Relaxed structures from a DFT study of P on C's site at the C core of the basal 90° Shockley partial in SiC (P63mc)

They can include metastable forms and reference structures, such as a clean host or a free molecule. Learned potentials proposed many of the starting structures, and made any amorphous part.

The defect in the dipole's cell (C447PSi448, charge -1), relaxed in r2SCAN:
896
Lattice="19.5304 -20.1947 -1.4829 17.7455 20.1947 1.5496 0 0 12.3107" pbc="T T T"
Si 5.316 -2.24 -0.053
C 19.088 -17.971 -0.017
Si 20.884 -17.344 -0.01
C 15.684 -15.426 -0.007
C 20.974 -15.45 0.007
Si 17.457 -14.802 0.002
Si 22.766 -14.822 0.015
C 17.497 -12.91 0.019
C 22.81 -12.916 0.032
Si 15.735 -12.277 0.017
Si 21.038 -12.284 0.029
Si 26.384 -12.311 0.05
C 10.43 -10.413 0.023
C 15.739 -10.401 0.031
C 21.052 -10.39 0.042
Si 13.966 -9.781 0.03
Si 19.273 -9.761 0.04
C 8.654 -7.943 0.013
C 13.95 -7.907 0.044
Si 10.43 -7.349 0.039
Si 15.707 -7.265 0.05
C 31.812 -5.321 0.031
Si 6.941 -4.84 0.005
Si 28.182 -4.577 0.036
C 7.008 -2.958 -0.013
C 33.73 -2.815 0.003
C 28.172 -2.603 0.002
Si 31.963 -2.152 -0.016
C 10.237 -0.587 0.044
C 26.398 -10.393 0.054
Si 24.619 -9.745 0.052
C 19.257 -7.866 0.054
C 24.619 -7.829 0.063
C 29.973 -7.828 0.052
Si 21.027 -7.231 0.061
Si 26.402 -7.178 0.065
C 10.43 -5.505 0.058
C 15.666 -5.391 0.066
C 20.979 -5.341 0.079
C 26.388 -5.256 0.079
Si 12.172 -4.827 0.059
Si 17.41 -4.734 0.075
Si 22.746 -4.693 0.089
C 12.146 -2.972 0.077
C 17.314 -2.846 0.092
C 22.635 -2.8 0.117
Si 10.401 -2.392 0.067
Si 15.52 -2.23 0.099
Si 20.809 -2.188 0.106
Si 26.231 -2.075 0.129
C 15.341 -0.347 0.103
C 20.596 -0.305 0.124
Si 18.789 0.317 0.108
Si 13.501 0.229 0.163
Si 24.054 0.37 0.188
C 25.847 -0.22 0.297
C 29.618 -0.196 1.304
Si 31.405 0.385 1.43
Si 18.233 -17.334 1.523
C 18.321 -15.442 1.539
Si 14.829 -14.777 1.534
Si 20.102 -14.811 1.547
Si 7.778 -7.333 1.548
C 7.793 -5.476 1.54
C 4.418 -2.87 1.488
C 30.997 -2.761 1.535
Si 7.881 -2.294 1.511
Si 2.691 -2.212 1.484
Si 34.661 -2.188 1.537
Si 29.209 -2.052 1.502
C 8.012 -0.405 1.452
C 2.858 -0.315 1.46
C 34.865 -0.294 1.501
Si 4.656 0.304 1.454
Si 36.664 0.332 1.52
C 4.892 2.197 1.479
C 31.58 2.273 1.503
Si 6.729 2.813 1.5
Si 33.353 2.881 1.521
Si 28.164 3.022 1.526
C 6.793 4.708 1.521
C 28.177 4.87 1.542
Si 29.946 5.452 1.542
C 12.204 9.77 1.548
Si 10.429 10.433 1.542
C 15.799 12.304 1.534
C 21.103 12.288 1.544
Si 17.583 12.929 1.534
Si 22.876 12.896 1.547
Si 12.242 12.969 1.53
C 17.641 14.822 1.517
C 22.912 14.775 1.532
Si 14.097 15.481 1.51
Si 19.432 15.453 1.518
C 19.544 17.35 1.494
Si 17.8 17.994 1.488
C 23.639 -15.459 1.557
C 14.856 -12.896 1.552
C 20.148 -12.912 1.564
C 25.479 -12.929 1.587
Si 13.091 -12.271 1.552
Si 18.381 -12.283 1.561
Si 23.706 -12.287 1.577
C 13.09 -10.408 1.565
C 18.39 -10.397 1.575
C 23.723 -10.384 1.587
Si 11.316 -9.803 1.565
Si 16.616 -9.767 1.574
Si 21.942 -9.752 1.585
Si 27.292 -9.747 1.595
C 11.309 -7.944 1.575
C 16.597 -7.882 1.588
C 21.932 -7.85 1.598
C 27.298 -7.818 1.601
Si 13.064 -7.297 1.585
Si 18.359 -7.245 1.595
Si 23.71 -7.208 1.605
Si 29.081 -7.173 1.589
C 13.037 -5.433 1.605
C 18.31 -5.361 1.612
C 23.673 -5.31 1.622
C 29.094 -5.238 1.577
Si 9.553 -4.862 1.581
Si 14.775 -4.762 1.609
Si 20.065 -4.715 1.621
Si 30.924 -4.663 1.567
Si 25.451 -4.645 1.628
C 9.568 -3.005 1.608
C 14.693 -2.893 1.629
C 19.956 -2.824 1.642
Si 12.909 -2.251 1.628
Si 18.147 -2.206 1.637
C 17.952 -0.322 1.65
C 10.34 2.042 1.604
C 15.941 2.189 1.623
C 21.255 2.23 1.634
C 26.43 2.392 1.636
Si 12.231 2.653 1.608
Si 17.698 2.828 1.621
Si 22.989 2.878 1.638
C 12.198 4.611 1.583
C 17.614 4.72 1.599
C 22.923 4.763 1.607
Si 8.612 5.288 1.554
Si 13.994 5.291 1.587
Si 19.376 5.362 1.6
Si 24.664 5.435 1.595
C 8.629 7.221 1.55
C 13.979 7.215 1.57
C 19.338 7.256 1.581
C 24.644 7.305 1.578
C 29.953 7.32 1.56
Si 12.197 7.85 1.562
Si 17.555 7.872 1.575
Si 22.87 7.899 1.58
Si 28.18 7.925 1.563
C 17.55 9.767 1.557
C 22.859 9.772 1.567
Si 15.774 10.4 1.551
Si 21.09 10.4 1.56
Si 26.4 10.388 1.569
C 25.36 -2.746 1.664
Si 23.498 -2.156 1.661
C 12.715 -0.45 1.655
C 23.231 -0.278 1.712
Si 9.873 0.152 1.67
Si 16.131 0.291 1.653
Si 21.431 0.338 1.668
Si 26.626 0.547 1.878
Si 28.83 0.549 2.807
Si 7.239 0.248 2.946
C 6.994 -2.964 3.029
Si 5.3 -2.25 3.03
C 5.451 -0.349 2.999
C 32.229 -0.265 2.984
Si 2.025 0.323 3.006
Si 34.024 0.347 3.034
C 7.589 2.137 3.046
C 2.211 2.216 3.015
C 29.006 2.395 3.044
Si 4.023 2.838 3.022
Si 30.763 2.944 3.049
C 16.886 17.36 3.032
C 19.085 -17.97 3.064
Si 20.88 -17.341 3.073
C 15.684 -15.426 3.07
C 20.971 -15.447 3.086
Si 17.457 -14.802 3.079
Si 22.762 -14.818 3.096
C 17.497 -12.91 3.096
C 22.808 -12.914 3.112
Si 15.735 -12.277 3.094
Si 21.037 -12.283 3.107
Si 26.383 -12.305 3.13
C 10.43 -10.413 3.1
C 15.738 -10.4 3.109
C 21.052 -10.389 3.12
C 26.398 -10.39 3.132
Si 13.966 -9.779 3.107
Si 19.273 -9.76 3.118
Si 24.619 -9.744 3.129
C 8.653 -7.943 3.089
C 13.95 -7.905 3.121
C 19.257 -7.866 3.132
C 24.619 -7.828 3.141
C 29.973 -7.827 3.129
Si 10.424 -7.337 3.106
Si 15.705 -7.263 3.129
Si 21.027 -7.23 3.139
Si 26.402 -7.177 3.143
C 10.414 -5.484 3.119
C 15.662 -5.387 3.148
C 31.812 -5.32 3.108
Si 6.936 -4.833 3.062
Si 12.148 -4.803 3.137
Si 28.182 -4.577 3.114
C 33.73 -2.815 3.081
C 28.173 -2.603 3.079
Si 31.963 -2.152 3.061
C 34.195 2.237 3.059
Si 9.477 2.691 3.134
Si 14.999 2.79 3.148
C 9.498 4.627 3.114
C 14.924 4.691 3.13
C 20.278 4.738 3.143
C 25.546 4.835 3.134
C 30.809 4.816 3.076
Si 11.304 5.27 3.114
Si 16.699 5.34 3.131
Si 5.912 5.354 3.058
Si 22.031 5.384 3.141
Si 27.3 5.47 3.091
C 11.303 7.206 3.101
C 16.666 7.243 3.114
C 21.997 7.271 3.121
C 27.295 7.329 3.1
Si 9.526 7.86 3.091
Si 14.877 7.857 3.105
Si 20.219 7.883 3.117
Si 25.521 7.919 3.113
C 9.536 9.786 3.082
C 14.879 9.762 3.09
C 20.208 9.769 3.1
C 25.513 9.779 3.108
Si 13.103 10.408 3.084
Si 18.437 10.401 3.093
Si 23.742 10.395 3.103
C 13.126 12.323 3.071
C 18.457 12.298 3.076
C 23.746 12.271 3.089
Si 14.918 12.939 3.069
Si 20.234 12.92 3.078
C 14.973 14.837 3.053
C 20.285 14.809 3.062
Si 22.066 15.429 3.065
Si 16.775 15.462 3.053
C 20.98 -5.341 3.156
C 26.388 -5.256 3.156
Si 17.405 -4.73 3.153
Si 22.746 -4.693 3.166
C 12.088 -2.925 3.167
C 17.301 -2.841 3.173
C 22.636 -2.8 3.195
Si 10.324 -2.363 3.197
Si 15.499 -2.222 3.166
Si 20.809 -2.188 3.184
Si 26.232 -2.075 3.206
C 15.286 -0.342 3.2
C 20.598 -0.304 3.202
Si 13.4 0.233 3.168
Si 18.791 0.319 3.184
C 13.22 2.138 3.154
C 18.613 2.212 3.162
C 23.87 2.262 3.184
Si 20.36 2.85 3.166
Si 25.57 2.974 3.172
Si 24.055 0.371 3.265
C 25.848 -0.22 3.374
C 9.763 -0.556 3.509
C 8.227 -0.553 4.257
C 29.618 -0.196 4.382
Si 4.665 0.305 4.539
Si 31.405 0.385 4.508
C 17.971 19.89 4.549
Si 18.231 -17.332 4.602
C 23.639 -15.457 4.635
C 18.319 -15.441 4.617
Si 14.829 -14.777 4.611
Si 20.1 -14.809 4.626
C 14.855 -12.895 4.63
C 20.147 -12.911 4.642
Si 13.09 -12.271 4.629
Si 18.38 -12.283 4.639
C 13.088 -10.406 4.642
Si 11.315 -9.8 4.638
C 11.306 -7.938 4.644
Si 7.772 -7.338 4.622
C 7.783 -5.483 4.61
Si 30.924 -4.663 4.644
C 4.416 -2.878 4.572
C 30.997 -2.761 4.613
Si 7.875 -2.383 4.556
Si 2.691 -2.214 4.567
Si 34.66 -2.188 4.617
Si 29.209 -2.052 4.58
C 2.863 -0.316 4.551
C 34.861 -0.294 4.582
Si 36.659 0.332 4.604
C 4.89 2.198 4.563
C 31.58 2.273 4.581
Si 6.731 2.8 4.574
Si 33.352 2.881 4.599
Si 28.164 3.022 4.604
C 6.794 4.702 4.599
C 28.177 4.87 4.619
Si 8.612 5.292 4.64
Si 29.946 5.452 4.619
C 8.628 7.225 4.631
C 13.988 7.23 4.648
C 29.953 7.32 4.637
Si 12.199 7.853 4.637
Si 17.555 7.874 4.65
Si 28.18 7.925 4.64
C 12.204 9.771 4.624
C 17.549 9.767 4.634
C 22.858 9.772 4.643
Si 10.429 10.434 4.62
Si 15.774 10.4 4.626
Si 21.09 10.4 4.637
Si 26.401 10.389 4.645
C 15.798 12.304 4.611
C 21.101 12.286 4.62
Si 17.582 12.928 4.612
Si 22.874 12.895 4.624
Si 12.242 12.97 4.607
C 17.639 14.821 4.596
C 22.908 14.771 4.608
Si 14.097 15.481 4.588
Si 19.429 15.451 4.598
C 19.538 17.348 4.578
Si 17.795 17.993 4.571
C 25.479 -12.929 4.663
Si 23.705 -12.286 4.655
C 18.39 -10.396 4.653
C 23.723 -10.383 4.665
Si 16.616 -9.767 4.651
Si 21.942 -9.751 4.662
Si 27.292 -9.744 4.674
C 16.598 -7.882 4.665
C 21.933 -7.85 4.676
C 27.298 -7.817 4.679
Si 13.061 -7.294 4.657
Si 18.359 -7.244 4.672
Si 23.711 -7.208 4.682
Si 29.081 -7.172 4.667
C 13.029 -5.424 4.674
C 18.31 -5.36 4.688
C 23.674 -5.31 4.7
C 29.094 -5.237 4.655
Si 9.55 -4.899 4.667
Si 14.763 -4.753 4.683
Si 20.066 -4.715 4.698
Si 25.452 -4.645 4.705
C 9.558 -3.07 4.717
C 14.665 -2.864 4.705
C 19.955 -2.823 4.718
C 25.361 -2.746 4.742
Si 12.874 -2.261 4.711
Si 18.146 -2.203 4.709
Si 23.499 -2.156 4.738
C 17.952 -0.318 4.722
Si 16.131 0.3 4.712
Si 21.435 0.339 4.744
C 10.489 2.095 4.693
C 15.941 2.196 4.692
C 21.256 2.23 4.71
C 26.43 2.392 4.713
Si 12.296 2.752 4.681
Si 17.701 2.832 4.693
Si 22.99 2.879 4.715
C 12.229 4.662 4.661
C 17.614 4.723 4.674
C 22.923 4.764 4.684
Si 14.013 5.317 4.663
Si 19.377 5.363 4.676
Si 24.664 5.435 4.672
C 19.339 7.257 4.657
C 24.644 7.305 4.655
Si 22.87 7.899 4.656
C 12.567 -0.386 4.77
C 23.234 -0.278 4.789
Si 10.687 0.195 4.884
Si 26.626 0.547 4.956
Si 7.475 0.215 5.867
Si 28.83 0.549 5.885
C 5.59 -0.352 6.016
C 19.084 -17.969 6.141
Si 20.88 -17.34 6.149
C 15.683 -15.426 6.148
Si 6.939 -4.845 6.14
C 7.008 -2.974 6.112
Si 5.327 -2.249 6.094
Si 31.962 -2.152 6.14
C 32.227 -0.265 6.062
Si 2.031 0.325 6.086
Si 34.022 0.348 6.113
C 7.664 2.12 6.078
C 2.212 2.218 6.095
C 34.193 2.238 6.137
C 29.005 2.395 6.122
Si 4.025 2.841 6.098
Si 30.763 2.943 6.127
Si 5.913 5.355 6.131
C 13.125 12.324 6.148
Si 14.918 12.939 6.147
C 14.972 14.837 6.131
C 20.284 14.806 6.141
Si 22.066 15.424 6.143
Si 16.774 15.462 6.132
C 16.884 17.36 6.113
C 20.97 -15.446 6.164
Si 17.456 -14.801 6.158
Si 22.763 -14.818 6.173
C 17.497 -12.909 6.174
C 22.808 -12.914 6.189
Si 15.735 -12.277 6.172
Si 21.037 -12.283 6.185
Si 26.385 -12.307 6.206
C 10.43 -10.414 6.175
C 15.738 -10.4 6.185
C 21.052 -10.389 6.197
C 26.399 -10.391 6.21
Si 13.966 -9.78 6.182
Si 19.273 -9.76 6.195
Si 24.619 -9.744 6.207
C 8.652 -7.946 6.165
C 13.949 -7.905 6.193
C 19.258 -7.866 6.208
C 24.619 -7.828 6.219
C 29.973 -7.826 6.207
Si 10.427 -7.35 6.185
Si 15.705 -7.261 6.202
Si 21.028 -7.23 6.216
Si 26.402 -7.177 6.221
C 10.421 -5.504 6.202
C 15.66 -5.381 6.218
C 20.98 -5.341 6.233
C 26.388 -5.256 6.234
C 31.812 -5.32 6.187
Si 12.152 -4.818 6.218
Si 17.406 -4.73 6.227
Si 22.747 -4.693 6.244
Si 28.182 -4.577 6.192
C 17.301 -2.84 6.244
C 33.729 -2.815 6.16
C 28.173 -2.603 6.157
Si 15.504 -2.222 6.239
C 13.253 2.166 6.229
C 18.615 2.215 6.237
Si 9.544 2.691 6.203
Si 15.025 2.81 6.226
Si 20.361 2.852 6.242
Si 25.57 2.973 6.25
C 9.519 4.629 6.188
C 14.937 4.706 6.207
C 20.278 4.739 6.22
C 25.546 4.835 6.212
C 30.809 4.816 6.153
Si 11.318 5.289 6.194
Si 16.709 5.348 6.209
Si 22.031 5.384 6.218
Si 27.3 5.469 6.169
C 11.307 7.217 6.18
C 16.671 7.249 6.192
C 21.997 7.271 6.198
C 27.295 7.329 6.177
Si 9.528 7.865 6.169
Si 14.882 7.865 6.184
Si 20.219 7.884 6.194
Si 25.52 7.918 6.19
C 9.536 9.789 6.16
C 14.881 9.767 6.168
C 20.208 9.769 6.178
C 25.513 9.778 6.185
Si 13.103 10.41 6.161
Si 18.437 10.401 6.171
Si 23.74 10.392 6.18
C 18.456 12.297 6.154
C 23.743 12.266 6.166
Si 20.233 12.918 6.156
C 12.1 -2.937 6.252
C 22.637 -2.799 6.271
Si 10.335 -2.399 6.28
Si 20.811 -2.187 6.259
Si 26.232 -2.075 6.284
C 15.291 -0.338 6.253
C 20.601 -0.304 6.276
Si 13.461 0.27 6.266
Si 18.797 0.321 6.254
Si 24.056 0.371 6.343
C 23.87 2.262 6.261
C 25.848 -0.22 6.452
C 9.92 -0.562 6.562
C 8.335 -0.545 7.273
C 29.616 -0.196 7.46
C 4.433 -2.87 7.644
Si 7.916 -2.377 7.624
Si 2.706 -2.212 7.638
C 2.91 -0.314 7.607
Si 4.74 0.302 7.574
Si 31.403 0.385 7.586
C 4.92 2.196 7.622
Si 6.764 2.796 7.616
C 17.974 19.891 7.63
Si 18.231 -17.332 7.679
C 23.644 -15.463 7.706
C 18.319 -15.441 7.695
Si 14.829 -14.777 7.689
Si 20.101 -14.809 7.703
C 14.856 -12.896 7.707
C 20.147 -12.911 7.72
C 25.481 -12.935 7.738
Si 13.091 -12.272 7.706
Si 18.38 -12.283 7.717
Si 23.707 -12.289 7.731
C 13.091 -10.409 7.719
C 18.39 -10.396 7.73
C 23.724 -10.385 7.742
Si 11.317 -9.807 7.716
Si 16.616 -9.767 7.727
Si 21.942 -9.752 7.74
C 11.311 -7.95 7.721
C 16.596 -7.88 7.74
Si 7.774 -7.345 7.7
Si 13.065 -7.303 7.733
Si 18.359 -7.245 7.748
Si 29.081 -7.172 7.745
C 7.789 -5.491 7.688
C 13.039 -5.436 7.747
C 29.094 -5.237 7.733
Si 9.559 -4.914 7.746
Si 30.924 -4.663 7.722
C 30.996 -2.761 7.691
Si 34.66 -2.188 7.694
Si 29.208 -2.052 7.658
C 34.861 -0.294 7.659
Si 36.659 0.333 7.681
C 31.579 2.274 7.659
Si 33.351 2.881 7.677
Si 28.164 3.022 7.682
C 6.806 4.699 7.66
C 12.241 4.673 7.739
C 28.177 4.87 7.697
Si 8.623 5.292 7.711
Si 14.024 5.327 7.742
Si 24.664 5.435 7.75
Si 29.946 5.452 7.697
C 8.631 7.225 7.707
C 13.992 7.237 7.726
C 19.341 7.259 7.736
C 24.644 7.305 7.733
C 29.953 7.32 7.715
Si 12.203 7.859 7.717
Si 17.558 7.877 7.729
Si 22.87 7.898 7.734
Si 28.18 7.925 7.717
C 12.206 9.775 7.703
C 17.55 9.769 7.712
C 22.858 9.771 7.721
Si 10.43 10.437 7.698
Si 15.775 10.402 7.705
Si 21.089 10.399 7.715
Si 26.4 10.386 7.722
C 15.798 12.306 7.689
C 21.101 12.285 7.698
Si 17.583 12.928 7.69
Si 22.874 12.892 7.702
Si 12.242 12.97 7.685
C 17.64 14.821 7.674
C 22.91 14.767 7.687
Si 14.096 15.481 7.666
Si 19.43 15.45 7.676
C 19.54 17.347 7.659
Si 17.797 17.994 7.65
Si 27.292 -9.745 7.751
C 21.933 -7.85 7.753
C 27.298 -7.817 7.757
Si 23.711 -7.208 7.76
C 18.311 -5.36 7.763
C 23.674 -5.31 7.777
Si 14.772 -4.758 7.76
Si 20.067 -4.715 7.774
Si 25.451 -4.645 7.783
C 9.581 -3.085 7.798
C 14.689 -2.869 7.778
C 19.957 -2.824 7.793
C 25.361 -2.746 7.82
Si 12.909 -2.267 7.788
Si 18.151 -2.204 7.783
Si 23.498 -2.156 7.816
C 12.668 -0.379 7.829
C 17.961 -0.319 7.788
Si 16.152 0.304 7.779
Si 21.434 0.339 7.821
C 10.531 2.086 7.769
C 15.953 2.199 7.769
C 21.255 2.231 7.788
C 26.429 2.392 7.791
Si 12.323 2.767 7.764
Si 17.71 2.835 7.772
Si 22.989 2.879 7.793
C 17.619 4.726 7.753
C 22.923 4.764 7.762
Si 19.381 5.365 7.754
C 23.233 -0.278 7.867
Si 10.822 0.183 7.952
Si 26.625 0.547 8.035
Si 7.479 0.268 8.868
Si 28.829 0.549 8.963
C 5.614 -0.348 9.089
C 32.227 -0.265 9.14
Si 2.051 0.324 9.147
C 7.676 2.152 9.137
C 19.088 -17.97 9.215
Si 20.885 -17.343 9.221
C 15.683 -15.426 9.226
C 20.973 -15.448 9.239
Si 17.457 -14.802 9.235
Si 22.767 -14.822 9.247
Si 15.735 -12.278 9.249
C 8.653 -7.947 9.245
Si 6.944 -4.85 9.212
C 7.024 -2.969 9.179
C 33.729 -2.815 9.237
C 28.172 -2.603 9.235
Si 5.342 -2.244 9.169
Si 31.962 -2.152 9.217
Si 34.022 0.348 9.19
C 2.222 2.217 9.163
C 34.194 2.238 9.215
C 29.005 2.396 9.2
Si 4.037 2.834 9.163
Si 30.762 2.944 9.205
C 30.809 4.816 9.231
Si 5.919 5.344 9.202
Si 27.3 5.469 9.246
Si 9.529 7.866 9.245
C 9.537 9.79 9.237
C 14.882 9.769 9.247
Si 13.104 10.411 9.241
Si 18.437 10.401 9.25
C 13.126 12.325 9.227
C 18.458 12.298 9.232
C 23.743 12.264 9.244
Si 14.919 12.939 9.225
Si 20.235 12.919 9.234
C 14.973 14.837 9.209
C 20.289 14.808 9.218
Si 22.071 15.427 9.218
Si 16.774 15.462 9.209
C 16.884 17.36 9.191
C 17.497 -12.91 9.252
C 22.81 -12.917 9.265
Si 21.038 -12.284 9.262
Si 26.385 -12.309 9.281
C 10.431 -10.413 9.255
C 15.739 -10.401 9.263
C 21.053 -10.39 9.275
C 26.398 -10.392 9.287
Si 13.967 -9.782 9.261
Si 19.274 -9.761 9.272
Si 24.619 -9.745 9.285
C 13.951 -7.909 9.272
C 19.257 -7.866 9.286
C 24.619 -7.829 9.297
C 29.973 -7.827 9.285
Si 10.433 -7.363 9.261
Si 15.706 -7.264 9.28
Si 21.028 -7.231 9.294
Si 26.402 -7.177 9.299
C 10.436 -5.524 9.273
C 15.665 -5.386 9.295
C 20.98 -5.341 9.31
C 26.388 -5.256 9.312
C 31.811 -5.32 9.264
Si 12.171 -4.835 9.293
Si 17.411 -4.733 9.305
Si 22.747 -4.693 9.321
Si 28.182 -4.577 9.27
C 12.144 -2.964 9.32
C 17.314 -2.843 9.32
C 22.636 -2.8 9.349
Si 10.395 -2.422 9.343
Si 15.524 -2.227 9.318
Si 20.81 -2.188 9.337
C 15.345 -0.341 9.319
Si 13.544 0.271 9.336
Si 18.794 0.32 9.333
C 13.271 2.168 9.308
C 18.613 2.213 9.318
C 23.869 2.262 9.339
Si 9.573 2.693 9.271
Si 15.036 2.814 9.307
Si 20.36 2.851 9.322
Si 25.569 2.973 9.328
C 9.528 4.631 9.26
C 14.943 4.71 9.286
C 20.278 4.739 9.299
C 25.545 4.835 9.29
Si 11.323 5.294 9.272
Si 16.713 5.35 9.288
Si 22.031 5.384 9.297
C 11.309 7.22 9.257
C 16.673 7.251 9.27
C 21.997 7.27 9.277
C 27.295 7.329 9.255
Si 14.884 7.868 9.263
Si 20.22 7.884 9.273
Si 25.521 7.917 9.268
C 20.208 9.769 9.257
C 25.513 9.778 9.263
Si 23.74 10.391 9.258
Si 26.231 -2.075 9.362
C 20.599 -0.305 9.353
Si 24.054 0.371 9.421
C 10.202 -0.574 9.536
C 25.847 -0.22 9.53
C 29.617 -0.196 10.538
P 8.544 -0.438 10.595
C 4.437 -2.864 10.716
Si 7.906 -2.524 10.75
Si 2.706 -2.21 10.711
Si 29.208 -2.052 10.735
C 2.906 -0.314 10.676
C 34.865 -0.294 10.733
Si 4.732 0.303 10.651
Si 31.404 0.385 10.664
C 4.914 2.192 10.694
C 31.58 2.274 10.737
Si 6.752 2.783 10.698
C 6.805 4.691 10.736
Si 14.096 15.481 10.744
C 19.546 17.35 10.73
Si 17.802 17.994 10.723
C 17.987 19.891 10.698
Si 18.234 -17.333 10.755
C 23.644 -15.465 10.784
C 18.321 -15.442 10.772
Si 14.829 -14.777 10.767
Si 20.103 -14.811 10.78
C 14.856 -12.896 10.785
C 20.148 -12.913 10.797
C 25.482 -12.936 10.815
Si 13.091 -12.272 10.784
Si 18.381 -12.283 10.794
Si 23.708 -12.29 10.808
C 13.09 -10.408 10.798
C 18.39 -10.397 10.808
C 23.724 -10.386 10.82
Si 11.316 -9.804 10.798
Si 16.616 -9.768 10.805
Si 21.942 -9.753 10.818
Si 27.292 -9.747 10.828
C 11.309 -7.945 10.807
C 16.597 -7.883 10.818
C 21.932 -7.85 10.831
C 27.298 -7.818 10.834
Si 7.772 -7.34 10.781
Si 13.067 -7.306 10.814
Si 18.359 -7.246 10.826
Si 23.71 -7.209 10.838
Si 29.081 -7.173 10.823
C 7.788 -5.48 10.773
C 13.046 -5.444 10.829
C 18.311 -5.361 10.843
C 29.094 -5.238 10.811
Si 9.577 -4.941 10.816
Si 14.78 -4.764 10.84
Si 30.924 -4.663 10.8
C 9.611 -3.131 10.846
C 30.996 -2.761 10.768
Si 34.662 -2.188 10.77
Si 36.665 0.333 10.751
C 10.542 2.091 10.84
Si 12.326 2.772 10.846
Si 33.352 2.881 10.754
Si 28.164 3.022 10.759
C 12.244 4.675 10.816
C 17.616 4.723 10.833
C 22.923 4.763 10.84
C 28.177 4.87 10.775
Si 8.619 5.291 10.781
Si 14.023 5.325 10.821
Si 19.379 5.363 10.834
Si 24.664 5.435 10.828
Si 29.946 5.452 10.775
C 8.63 7.224 10.781
C 13.992 7.235 10.803
C 19.34 7.258 10.814
C 24.644 7.305 10.811
C 29.954 7.32 10.793
Si 12.202 7.855 10.797
Si 17.557 7.875 10.809
Si 22.87 7.898 10.813
Si 28.18 7.925 10.795
C 12.205 9.773 10.782
C 17.55 9.768 10.792
C 22.858 9.771 10.799
Si 10.43 10.435 10.776
Si 15.775 10.401 10.785
Si 21.09 10.399 10.793
Si 26.4 10.386 10.802
C 15.799 12.305 10.768
C 21.102 12.287 10.776
Si 17.584 12.929 10.768
Si 22.875 12.893 10.779
Si 12.242 12.97 10.763
C 17.642 14.822 10.751
C 22.913 14.771 10.763
Si 19.433 15.452 10.752
C 23.673 -5.31 10.855
Si 20.067 -4.716 10.853
Si 25.451 -4.645 10.861
C 14.711 -2.879 10.856
C 19.958 -2.825 10.872
C 25.36 -2.746 10.898
Si 12.94 -2.278 10.864
Si 18.152 -2.206 10.866
Si 23.497 -2.156 10.894
C 12.8 -0.391 10.878
C 17.964 -0.321 10.871
C 23.23 -0.278 10.945
Si 16.153 0.297 10.874
Si 21.43 0.338 10.901
C 15.946 2.194 10.855
C 21.254 2.23 10.867
C 26.429 2.392 10.869
Si 17.704 2.831 10.855
Si 22.988 2.878 10.872
Si 11.022 0.196 10.968
Si 26.625 0.547 11.112
Si 28.829 0.549 12.041
C 5.499 -0.34 12.212
C 32.229 -0.265 12.216
Si 2.042 0.323 12.222
C 2.22 2.215 12.24
Si 4.033 2.832 12.243
Si 7.292 0.315 12.288
Si 34.025 0.347 12.266
C 7.61 2.179 12.266
C 34.196 2.238 12.292
C 29.005 2.396 12.277
Si 9.508 2.693 12.336
Si 30.763 2.944 12.283
C 9.507 4.631 12.327
C 30.809 4.816 12.309
Si 5.919 5.343 12.28
Si 11.309 5.276 12.35
Si 27.3 5.47 12.324
C 11.305 7.209 12.335
C 16.668 7.245 12.349
C 27.295 7.329 12.333
Si 9.527 7.861 12.322
Si 14.879 7.859 12.344
Si 25.521 7.918 12.346
C 9.536 9.787 12.315
C 14.88 9.764 12.327
C 20.209 9.769 12.334
C 25.513 9.778 12.342
Si 13.103 10.408 12.319
Si 18.438 10.401 12.328
Si 23.74 10.392 12.336
C 13.126 12.323 12.305
C 18.459 12.299 12.31
C 23.743 12.266 12.322
Si 14.919 12.939 12.303
Si 20.236 12.921 12.312
C 14.973 14.837 12.286
C 20.291 14.811 12.295
Si 22.074 15.431 12.296
Si 16.775 15.462 12.286
C 16.886 17.36 12.265
C 13.238 2.137 12.396
C 18.611 2.211 12.398
C 23.869 2.261 12.417
Si 15.009 2.795 12.393
Si 20.359 2.85 12.401
Si 25.57 2.973 12.405
C 14.93 4.695 12.366
C 20.277 4.737 12.377
C 25.546 4.835 12.368
Si 16.703 5.342 12.368
Si 22.03 5.383 12.375
C 21.997 7.27 12.355
Si 20.219 7.883 12.351
C 17.982 19.89 13.773
